{"formula": "RhIn2", "sg": "P-62m", "xc": "r2SCAN meta-GGA", "E_f [eV/atom]": -0.3}